Computed values

Task: estimate the HISS+SOC result for a sheet of Sr2ZnO2I2 (I4/mmm) (1 layer).
Answer: ionization energy 6.67 eV

Task: estimate the r2SCAN meta-GGA result for the (11-20) surface of InAl3As3Sb (P3m1) (6.2 Å film).
Answer: ionization energy 5.41 eV

Q: What does GGA-PBEsol give for the (100) face of SrMnPdAs2 (I-4m2, #119) (4.2 Å thick film)?
A: The ionization energy is 4.54 eV.

Q: What does DFT-LDA give for the (10-10) face of SnGe (P6_3mc, #186) (H-capped slab of thickness 7.5 Å)?
A: The ionization energy is 4.64 eV.

Q: What does mTASK give for the (110) face of SnPo (F-43m, #216) (7.6 Å thick film)?
A: The ionization energy is 4.31 eV.

Q: What does GGA-PBEsol give for the (11-20) face of TlCdSbBr6 (P312, #149) (14.3 Å thick film)?
A: The ionization energy is 6.48 eV.

Q: What does GGA-PBEsol give for the (100) surface of Pb4STe3 (C2/m) (21.8 Å film)?
A: The ionization energy is 5.12 eV.

Task: estimate the GGA-PBEsol result for the (110) surface of Ca2Ni3O8 (C2/m) (10.0 Å film).
Answer: ionization energy 5.16 eV

Task: estimate the HISS result for the (001) face of RbHgSbSe3 (P2_1/c, #14) (8.4 Å thick film).
Answer: ionization energy 5.10 eV

Q: What does HSE06+D3(BJ) give for a two-dimensional structure of alpha-zirconium chloronitride (layer number N = 1)?
A: The ionization energy is 7.19 eV.

Task: estimate the HSE12 result for the (010) surface of Ga2PAs (P21/m) (5.9 Å film).
Answer: ionization energy 5.38 eV

Task: estimate the HSE06+D3(BJ) result for a two-dimensional structure of orthorhombic silicon diphosphide (Pnma, #62) (2 layers thick).
Answer: ionization energy 6.05 eV

Q: What does r2SCAN meta-GGA give for the (010) surface of Rb2HOBr (P21/m) (11.0 Å film)?
A: The ionization energy is 4.62 eV.

Q: What does TM give for the (010) surface of Cd4HgSeTe4 (Cm) (6.8 Å film)?
A: The ionization energy is 5.27 eV.

Q: What does vdW-DF2 give for a two-dimensional structure of SnWMoS6?
A: The ionization energy is 6.15 eV.

Experiment gives ZnSe (F-43m) an ionisation energy of 6.76 eV.
Q: What does DFT-LDA give for the (11-20) face of zinc monoselenide (R3m, #160) (9.9 Å thick film)?
A: The ionization energy is 5.96 eV.